Computed values

We ran DFT (r2SCAN) on BaMgPd (P4/nmm) and found that its mean atomic volume is 29 Å^3/atom.
When Au₃Sn₂ (Fdd2) is calculated with DFT (r2SCAN), the spectral width of the hyperbolic regime is 0.00 eV and the avg. Im ε_inter for λ from 800 to 2500 nm is 83.
When La₂Au₃Ga₄Ge (P-4m2) is calculated with DFT (r2SCAN), the lightness (L*) is 79, the a* (CIELAB colour) is -1, the CIELAB b* is 3 and the metric chroma C*ab is 3.
We ran r2SCAN+rVV10 on C₁₂H₁₄Cl₄CuF₂N₂ (P2₁/c) and found that its K/G is 2.10, its longitudinal speed of sound is 3.45 km s⁻¹, its transverse acoustic velocity is 1.86 km s⁻¹, its mean sound velocity vm is 2.08 km s⁻¹, its Debye temperature θD is 280 K and its κ_min is 0.81 W/mK.
When BaBiAs (P21/m) is calculated with r2SCAN+rVV10, the average Bader volume of Ba is 28.7 Å³, the average Bader volume of Bi is 40.2 Å³ and the average Bader volume of As is 32.3 Å³.
When Ca₂SiTe₄ (Pnma) is calculated with hybrid DFT (HSE06), the theoretical bandgap energy is 2.2 eV.
When Ac₅Nb₂O₁₂ (C2/m) is calculated with hybrid DFT (HSE06), the theoretical minimum vertical gap between the valence and conduction bands is 1.89 eV.
When HfNbC2 (R-3m) is calculated with DFT (r2SCAN), the magnitude of the Nb quadrupole coupling constant is 18.2 MHz, the highest-frequency Nb NQR line is 3.03 MHz, the Vzz at the C nucleus is -0.12 ×10²¹ V/m² and the ηQ(C) is 0.00.
We ran r2SCAN+rVV10 on C4H4Li2O6 (C2221) and found that its occupation n_1s per H atom is 0.5, its hydrogen 1s band centre (filled states only, valence band top at zero) is -5.67 eV, its occupation n_2p per C atom is 2.2, its carbon 2p band centre (filled states only, valence band top at zero) is -5.48 eV, its occupation n_2p per O atom is 4.8 and its oxygen 2p band centre (filled states only, valence band top at zero) is -3.13 eV.
We ran r2SCAN+rVV10 on orthorhombic silicon disulfide and found that its K/G is 2.10, its longitudinal speed of sound is 3.65 km s⁻¹, its transverse acoustic velocity is 1.97 km s⁻¹, its mean sound velocity vm is 2.20 km s⁻¹, its Debye temperature θD is 226 K and its κ_min is 0.50 W/mK.
When Sr2Ni2GeN (Immm) is calculated with DFT (r2SCAN), the volume-normalized absorption cross section of a small nanosphere in water (400–700 nm) is 28 μm²/μm³ and the volume-normalized absorption cross section of a small nanosphere in water (700–1350 nm) is 4.8 μm²/μm³.
When Sr₂Cu₆Sb₅ (I4/mmm) is calculated with DFT (r2SCAN), the D_calc is 6.85 g/cm^3.
When Ta₆NbCo₆ (R-3m) is calculated with DFT (r2SCAN), the magnitude of the Co quadrupole coupling constant is 18.3 MHz and the highest-frequency Co NQR line is 3.84 MHz.
We ran r2SCAN+rVV10 on (N₂H₆)(C₂O₂N₈) (P-1) and found that its rigidity modulus is 16.1 GPa, its elastic modulus is 39.4 GPa, its Poisson ratio is 0.23, its D_calc is 1.97 g/cm^3, its inverse volume compressibility is 19.3 GPa and its Ranganathan–Ostoja-Starzewski anisotropy index is 4.0.
We ran DFT (r2SCAN) on potassium metavanadate (KVO₃) (P2₁/m) and found that its splitting of the top two valence bands is 0.11 eV.
We ran DFT (r2SCAN) on KInTi₂O₆ (C2/c) and found that its electron density-of-states effective mass is 6.8 m_0, its CB effective density of states at 300 K is 4.4e+20 per cm³, its energy offset of the second conduction band from the first is 0.04 eV, its hole effective mass is 6.8 m_0, its density-of-states mass md* for holes is 10 m_0 and its effective density of states for holes at T = 300 K is 8.1e+20 per cm³.
We ran DFT (r2SCAN) on BiTeO₄ (C2) and found that its electron effective mass is 0.88 m_0.
We ran r2SCAN+rVV10 on PtGe₂Te₂Se₂ (C2/m) and found that its elastic stiffness constant C44 is 21.8 GPa, its elastic stiffness constant C55 is 20.9 GPa, its elastic stiffness constant C66 is 39.2 GPa, its elastic stiffness constant C15 is 3.4 GPa, its elastic stiffness constant C25 is -11.2 GPa and its elastic stiffness constant C35 is 0.6 GPa.
We ran DFT (r2SCAN) on Y₂ZnGa (Fm-3m) and found that its unscreened plasma energy of the conduction electrons is 3.76 eV, its lowest plasmon frequency is 13.37 eV, its interband transition threshold is 0.41 eV, its solar energy absorption of an opaque layer is 45 %, its T_lum (film thickness 10 nm) is 19 % and its avg. Im ε_inter for λ from 800 to 2500 nm is 20.
We ran r2SCAN+rVV10 on bismuth arsenide (BiAs) (Fm-3m) and found that its average Bader volume of Bi is 26.1 Å³ and its average Bader volume of As is 26.9 Å³.
We ran DFT (r2SCAN) on Sc₆PdIn₂ (P-62m) and found that its average Bader volume of Sc is 14.7 Å³, its average Bader volume of Pd is 37.2 Å³ and its average Bader volume of In is 39.9 Å³.
When Ca2Pd5Zn12 (R-3m) is calculated with DFT (r2SCAN), the formation energy from the elements is -0.4 eV per atom.
We ran DFT (r2SCAN) on BaYCuFeO₅ (P4mm) and found that its average spin moment per Cu atom including induced moments is 0.62 μ_B and its average spin moment per Fe atom including induced moments is 4.7 μ_B.
When ScNbC (Pmmn) is calculated with DFT (r2SCAN), the lightness (L*) is 72, the a* (CIELAB colour) is 3, the CIELAB b* is 7 and the metric chroma C*ab is 8.